Computed values

Formula & Space group & Method & Result \\
\hline
Ag2CdSiTe2Se2 & C2 & HSE & calculated minimum vertical gap between the valence and conduction bands 1.33 eV; calculated electronic band gap E$_g$ with SOC included 1.17 eV; calculated lowest direct energy gap with spin–orbit effects 1.17 eV \\
RaAc2MnS5 & I4/mcm & r2SCAN+rVV10 & minimum manganese–sulfur bond distance d$_{min}$ 2.35 Å; minimum actinium–sulfur bond distance d$_{min}$ 2.91 Å; minimum radium–sulfur bond distance d$_{min}$ 3.49 Å \\
Mo$_6$WV & P4/mmm, #123 & r²SCAN & calculated electronic band gap E$_g$ with SOC included 0.00 eV \\
SnMg$_{16}$La$_2$ & R3m, #160 & r²SCAN & NN Mg–Mg separation 2.94 Å; minimum magnesium–tin bond distance d$_{min}$ 2.94 Å; minimum lanthanum–tin bond distance d$_{min}$ 3.42 Å; minimum lanthanum–magnesium bond distance d$_{min}$ 3.60 Å \\
C$_{17}$H$_{19}$NO$_2$ & P2$_1$, #4 & r2SCAN+rVV10 & calculated energy gap 3.1 eV \\
Ga$_3$Co$_2$Zr & P6/mmm, #191 & r²SCAN & ρλ product along the least favorable axis 44.5 ×10⁻¹⁶ Ω m² \\
MoHf$_4$C$_3$N$_2$ & R$\bar{3}$m, #166 & r²SCAN & ρλ product along the least favorable axis 77.4 ×10⁻¹⁶ Ω m² \\
YNaSi$_2$O$_6$ & P2$_1$/c, #14 & r²SCAN & mean Bader effective charge Q$_B$ of Na 0.90 e; mean Bader effective charge Q$_B$ of Y 2.33 e; mean Bader effective charge Q$_B$ of Si 3.32 e; mean Bader effective charge Q$_B$ of O -1.65 e \\